Computed values

With vdW-DF2, we obtain for a film with its surfaces parallel to the (100) planes of Ba3Al2GeSi (thickness: approx. 11 Å, indexing: ordered cell) an electronic DOS in a window of about ±0.2 eV centered on the Fermi energy of 0.881 states/eV per atom.

With r2SCAN, we obtain for the (010) facet of Sr2NiGe2 (C2/m) (thickness t = 8.6 Å) an electronic DOS in a window of about ±0.2 eV centered on the Fermi energy of 0.540 states/eV per atom.

Calculations on the (001) facet of Au4Cu4Ge (I4/mmm) (thickness t = 5.7 Å) with HSE06 (remark: doubtful) yield an electronic DOS in a window of about ±0.2 eV centered on the Fermi energy of 0.148 states/eV per atom.

With WC, we obtain for Y2Al3Si2 (C2/m) an electronic DOS in a window of about ±0.2 eV centered on the Fermi energy of 0.297 states/eV per atom.

With LDA, we obtain for V2Co2Zn (P4/mbm) an electronic DOS in a window of about ±0.2 eV centered on the Fermi energy of 0.775 states/eV per atom.

Calculations on Hf2NbWC4 (C2/m) with r2SCAN+SOC yield an electronic DOS in a window of about ±0.2 eV centered on the Fermi energy of 0.315 states/eV per atom.

Calculations on the (110) surface of CoNiCu3Al5 (P4mm) (6.2 Å film) with HSE06 (remark: doubtful) yield an electronic DOS in a window of about ±0.2 eV centered on the Fermi energy of 0.198 states/eV per atom and a spin polarization near EF of -13.03 %.

With v2-sregTM, we obtain for the (001) facet of ZrCd (P4/nmm) (thickness t = 8.9 Å) an electronic DOS in a window of about ±0.2 eV centered on the Fermi energy of 1.482 states/eV per atom.

With LDA, we obtain for TiAgIn (P6_3/mmc) an electronic DOS in a window of about ±0.2 eV centered on the Fermi energy of 0.983 states/eV per atom.

Calculations on the (001) facet of Fe4B3 (C2/c) (thickness t = 3.7 Å) with LDA yield an electronic DOS in a window of about ±0.2 eV centered on the Fermi energy of 0.821 states/eV per atom, a spin polarization near EF of -36.08 % and a largest single-site spin moment (m_max) of 2.442 μB.

With r2SCAN+SOC, we obtain for the (001) surface of BaAuGa (P213) (10.4 Å film) an electronic DOS in a window of about ±0.2 eV centered on the Fermi energy of 0.561 states/eV per atom.

With r2SCAN, we obtain for the (100) facet of Rh4CoNi5 (C2/m) (thickness t = 6.4 Å) an electronic DOS in a window of about ±0.2 eV centered on the Fermi energy of 0.912 states/eV per atom, a spin polarization near EF of -62.44 % and a largest single-site spin moment (m_max) of 2.221 μB.

Calculations on the (001) surface of MgNiO3 (Pnma) (9.7 Å film) with PBEsol yield an electronic DOS in a window of about ±0.2 eV centered on the Fermi energy of 0.405 states/eV per atom.

With LDA, we obtain for the (001) facet of Ir2RhAl8 (Immm) (thickness t = 11.4 Å) an electronic DOS in a window of about ±0.2 eV centered on the Fermi energy of 0.323 states/eV per atom.

With r2SCAN, we obtain for the (111) surface of WMo (Fd-3m) (3.6 Å film) an electronic DOS in a window of about ±0.2 eV centered on the Fermi energy of 1.934 states/eV per atom.

With optPBE-vdW, we obtain for the (100) facet of Ir2Co (C2/m) (thickness t = 9.3 Å) an electronic DOS in a window of about ±0.2 eV centered on the Fermi energy of 1.475 states/eV per atom, a spin polarization near EF of -14.76 % and a largest single-site spin moment (m_max) of 1.524 μB.

Calculations on the (001) facet of AuCu3Al2 (I4_1/amd) (thickness t = 23.0 Å) with HSE06 (remark: doubtful) yield an electronic DOS in a window of about ±0.2 eV centered on the Fermi energy of 0.211 states/eV per atom.

With r2SCAN, we obtain for the (10-10) surface of MgZr6Bi2 (P-62m) (6.7 Å film) an electronic DOS in a window of about ±0.2 eV centered on the Fermi energy of 1.313 states/eV per atom.

Calculations on TiVSnS6 (R3) with vdW-DF3-opt1 yield an electronic DOS in a window of about ±0.2 eV centered on the Fermi energy of 0.301 states/eV per atom.

With HSE03+SOC, we obtain for the (010) facet of TiPt2 (Immm) (thickness t = 9.4 Å) an electronic DOS in a window of about ±0.2 eV centered on the Fermi energy of 0.763 states/eV per atom.

Calculations on a film with its surfaces parallel to the (11-20) planes of PtAg3 (approximately 8 Å thick, {110} in cubic notation) with r2SCAN (remark: doubtful) yield an electronic DOS in a window of about ±0.2 eV centered on the Fermi energy of 0.415 states/eV per atom.

Calculations on the (100) facet of SrIr2Ge2 (I4/mmm) (thickness t = 8.4 Å) with PBEsol yield an electronic DOS in a window of about ±0.2 eV centered on the Fermi energy of 0.384 states/eV per atom.

With HSE06, we obtain for the (110) facet of Sc3Ir2Cu (P4/mmm) (thickness t = 8.9 Å) an electronic DOS in a window of about ±0.2 eV centered on the Fermi energy of 0.557 states/eV per atom.

With PBEsol, we obtain for the (100) surface of D022 TaNi3 (I4/mmm) (3.6 Å film) an electronic DOS in a window of about ±0.2 eV centered on the Fermi energy of 1.377 states/eV per atom.